Computed values

DFT (PBEsol) gives Sn substituting for Po in La4PoTe3 [Pm-3m] (1 in 4) a N(E) within ~0.4 eV of EF of 0.676 states/eV per atom.

HSE06 hybrid DFT predicts that the neutral N interstitial in BaAu11Zn [P-1, triclinic] (supercell size: 26 atoms) has a N(E) within ~0.4 eV of EF of 0.244 states/eV per atom.

PBEsol+SOC predicts that Mn3Re3Cd2Ge4 [Cmmm, orthorhombic] has a N(E) within ~0.4 eV of EF of 0.740 states/eV per atom, a highest spin magnetic moment among all atomic sites of 2.859 μ_B and a magnitude of the largest atomic orbital magnetic moment of 0.102 μ_B.

DFT (PBEsol) gives Hf incorporated on the Sc sublattice in ScAs [P6_3/mmc, hexagonal] (1/16 substitution) a N(E) within ~0.4 eV of EF of 0.254 states/eV per atom.